PET-MAD-S 1.6 (machine-learned potential) gives tetragonal CaMg₃Rh₄N₄ in I4̄2m a G_VRH of 54.60 GPa, an aggregate Young's modulus Y (VRH) of 146.0 GPa, a highest Γ-point phonon frequency of the simulation cell of 903.4 1/cm, an enthalpy of mixing ΔH_mix from the P42/mmc end members CaRhN and MgRhN of -2.795 meV/atom and a Poisson's ratio (Hill) of 0.337.
PET-OMat-S (machine-learned potential) gives rhombohedral KAcSeTe in R3m a G_VRH of 15.17 GPa, an aggregate Young's modulus Y (VRH) of 37.93 GPa, an elastic stiffness constant C11 of 53.54 GPa, an elastic stiffness constant C12 of 16.43 GPa, an elastic stiffness constant C13 of 14.80 GPa and an elastic stiffness constant C33 of 34.31 GPa.
PBEsol gives orthorhombic Sr₂OIBr in Ima2 a G_VRH of 9.24 GPa, an aggregate Young's modulus Y (VRH) of 24.98 GPa, a highest Γ-point phonon frequency of the simulation cell of 461.4 1/cm, an enthalpy of mixing ΔH_mix from the Ibam end members Sr₂OI₂ and Sr₂OBr₂ of 8.712 meV/atom, a Poisson's ratio (Hill) of 0.351 and a polycrystalline longitudinal elastic wave velocity vl of 2.966 km/s.
PET-MAD-S 1.6+D3(BJ) (machine-learned potential) predicts that triclinic Bi₃SbP₄S₄ in P1 has a G_VRH of 11.08 GPa, an aggregate Young's modulus Y (VRH) of 27.69 GPa, a highest Γ-point phonon frequency of the simulation cell of 449.1 1/cm, an enthalpy of mixing ΔH_mix from the P1 end members SbPS and BiPS of -7.023 meV/atom and a Poisson's ratio (Hill) of 0.249.
PET-MAD-S 1.6 (machine-learned potential) gives rhombohedral KRb₂Cu₃As₂ in R3̄m a G_VRH of 6.01 GPa, an aggregate Young's modulus Y (VRH) of 16.56 GPa, an elastic stiffness constant C11 of 33.49 GPa, an elastic stiffness constant C12 of 10.28 GPa, an elastic stiffness constant C13 of 19.07 GPa and an elastic stiffness constant C33 of 44.66 GPa.
SevenNet-0 (machine-learned potential) predicts that cubic Mn₃Si in Pm3̄m has a G_VRH of 24.00 GPa, an aggregate Young's modulus Y (VRH) of 67.77 GPa, an elastic stiffness constant C11 of 139.7 GPa, an elastic stiffness constant C12 of 122.6 GPa, an elastic stiffness constant C44 of 46.40 GPa and a Poisson's ratio (Hill) of 0.412.
PBEsol predicts that triclinic Ag₂HgGeTeSSe₂ in P1 has a G_VRH of 14.06 GPa, an aggregate Young's modulus Y (VRH) of 38.25 GPa, a highest Γ-point phonon frequency of the simulation cell of 330.6 1/cm, an enthalpy of mixing ΔH_mix from the C2 end members Ag₂HgGeS₂Se₂ and Ag₂HgGeTe₂Se₂ of 7.511 meV/atom, a Poisson's ratio (Hill) of 0.360 and a polycrystalline longitudinal elastic wave velocity vl of 3.169 km/s.
PBEsol predicts that Al4NP3 in Amm2 has a G_VRH of 49.98 GPa, an aggregate Young's modulus Y (VRH) of 128.1 GPa, a Poisson's ratio (Hill) of 0.281, an empirically estimated Vickers hardness of 7.548 GPa, a polycrystalline longitudinal elastic wave velocity vl of 8.024 km/s and a transverse acoustic velocity vT in polycrystalline form of 4.427 km/s.
PET-OMat-S (machine-learned potential) gives CaCdZn2Se4 in Pmm2 (remark: doubtful: the cell is unstable against strain in DFT) a G_VRH of 10.02 GPa, an aggregate Young's modulus Y (VRH) of 27.97 GPa, a Poisson's ratio (Hill) of 0.396, a polycrystalline longitudinal elastic wave velocity vl of 3.617 km/s, a transverse acoustic velocity vT in polycrystalline form of 1.499 km/s and a Debye temperature from elastic constants of 166.5 K.
PET-OMAD-S (machine-learned potential) predicts that orthorhombic TaMoSi in Fmmm has a G_VRH of 105.0 GPa, an aggregate Young's modulus Y (VRH) of 270.5 GPa, a Poisson's ratio (Hill) of 0.289, a polycrystalline longitudinal elastic wave velocity vl of 5.600 km/s, a transverse acoustic velocity vT in polycrystalline form of 3.053 km/s and a Debye temperature from elastic constants of 411.1 K.
PBEsol predicts that cubic Be₄Te₃O in P4̄3m has a G_VRH of 46.62 GPa, an aggregate Young's modulus Y (VRH) of 116.6 GPa, an elastic stiffness constant C11 of 118.6 GPa, an elastic stiffness constant C12 of 57.33 GPa, an elastic stiffness constant C44 of 61.79 GPa and a Poisson's ratio (Hill) of 0.250.
PET-OMAD-S (machine-learned potential) gives orthorhombic BaGa₂Se₂Te₂ in Cccm a G_VRH of 14.95 GPa, an aggregate Young's modulus Y (VRH) of 37.47 GPa, a Poisson's ratio (Hill) of 0.253, a polycrystalline longitudinal elastic wave velocity vl of 2.949 km/s, a transverse acoustic velocity vT in polycrystalline form of 1.696 km/s and a Debye temperature from elastic constants of 177.6 K.
PET-MAD-S 1.6 (machine-learned potential) predicts that hexagonal Zr₄C₂AsSe in P6̄m2 has a G_VRH of 102.7 GPa, an aggregate Young's modulus Y (VRH) of 249.8 GPa, an elastic stiffness constant C11 of 254.4 GPa, an elastic stiffness constant C12 of 72.64 GPa, an elastic stiffness constant C13 of 92.70 GPa and an elastic stiffness constant C33 of 304.1 GPa.
PBEsol predicts that rhombohedral Na₂CaPbCl₆ in R3 has a G_VRH of 9.00 GPa, an aggregate Young's modulus Y (VRH) of 24.09 GPa, an elastic stiffness constant C11 of 36.58 GPa, an elastic stiffness constant C12 of 20.42 GPa, an elastic stiffness constant C13 of 19.52 GPa and an elastic stiffness constant C33 of 31.79 GPa.
r2SCAN+rVV10 predicts that trigonal W₄STe₇ in P3m1 has a G_VRH of 33.63 GPa, an aggregate Young's modulus Y (VRH) of 79.84 GPa, an elastic stiffness constant C11 of 150.7 GPa, an elastic stiffness constant C12 of 27.59 GPa, an elastic stiffness constant C13 of 11.47 GPa and an elastic stiffness constant C33 of 45.69 GPa.
SevenNet-0 (machine-learned potential) predicts that tetragonal AuRhIn₂ in P4/mmm has a G_VRH of 10.95 GPa, an aggregate Young's modulus Y (VRH) of 31.82 GPa, an elastic stiffness constant C11 of 135.7 GPa, an elastic stiffness constant C12 of 99.10 GPa, an elastic stiffness constant C13 of 108.3 GPa and an elastic stiffness constant C33 of 121.9 GPa.
MACE-MPA-0 (machine-learned potential) predicts that tetragonal CaPdGa₂Ge in I4mm has a G_VRH of 20.38 GPa, an aggregate Young's modulus Y (VRH) of 54.72 GPa, an elastic stiffness constant C11 of 70.33 GPa, an elastic stiffness constant C12 of 37.66 GPa, an elastic stiffness constant C13 of 56.36 GPa and an elastic stiffness constant C33 of 113.9 GPa.
MACE-MPA-0 (machine-learned potential) predicts that orthorhombic YPdZn₂Al in Imm2 has a G_VRH of 20.86 GPa, an aggregate Young's modulus Y (VRH) of 57.40 GPa, a Poisson's ratio (Hill) of 0.376, a polycrystalline longitudinal elastic wave velocity vl of 4.084 km/s, a transverse acoustic velocity vT in polycrystalline form of 1.820 km/s and a Debye temperature from elastic constants of 230.7 K.
MACE-MPA-0 (machine-learned potential) predicts that orthorhombic TiV₂O₄ in Imma (remark: doubtful) has a G_VRH of 52.56 GPa, an aggregate Young's modulus Y (VRH) of 142.8 GPa, a Poisson's ratio (Hill) of 0.358, a polycrystalline longitudinal elastic wave velocity vl of 7.335 km/s, a transverse acoustic velocity vT in polycrystalline form of 3.445 km/s and a Debye temperature from elastic constants of 512.2 K.
PET-MAD-S 1.6 (machine-learned potential) gives monoclinic K₃BrCl₂F₆ in C2/m a G_VRH of 4.54 GPa, an aggregate Young's modulus Y (VRH) of 12.54 GPa, a highest Γ-point phonon frequency of the simulation cell of 476.1 1/cm, an enthalpy of mixing ΔH_mix from the C2/m end members KClF₂ and KBrF₂ of 1.984 meV/atom, a Poisson's ratio (Hill) of 0.380 and a polycrystalline longitudinal elastic wave velocity vl of 3.126 km/s.
PBEsol gives tetragonal CaYRh₂ in P4/mmm a G_VRH of 37.36 GPa, an aggregate Young's modulus Y (VRH) of 98.71 GPa, an elastic stiffness constant C11 of 146.1 GPa, an elastic stiffness constant C12 of 72.26 GPa, an elastic stiffness constant C13 of 65.02 GPa and an elastic stiffness constant C33 of 133.0 GPa.
PBEsol predicts that cubic Sr₆SnSiO₂ in Fm3̄m has a G_VRH of 40.30 GPa, an aggregate Young's modulus Y (VRH) of 95.50 GPa, a highest Γ-point phonon frequency of the simulation cell of 343.2 1/cm, a Poisson's ratio (Hill) of 0.185, a polycrystalline longitudinal elastic wave velocity vl of 4.776 km/s and a transverse acoustic velocity vT in polycrystalline form of 2.970 km/s.
EAM (force field) gives tetragonal Pt₂AuCu in P4/mmm a G_VRH of 45.23 GPa, an aggregate Young's modulus Y (VRH) of 126.5 GPa, an elastic stiffness constant C11 of 289.1 GPa, an elastic stiffness constant C12 of 167.8 GPa, an elastic stiffness constant C13 of 192.9 GPa and an elastic stiffness constant C33 of 208.8 GPa.
PET-OMAD-S (machine-learned potential) gives HfV2Al4 in I4/mmm a G_VRH of 81.93 GPa, an aggregate Young's modulus Y (VRH) of 201.2 GPa, an elastic stiffness constant C11 of 220.9 GPa, an elastic stiffness constant C12 of 96.71 GPa, an elastic stiffness constant C13 of 64.43 GPa and an elastic stiffness constant C33 of 219.8 GPa.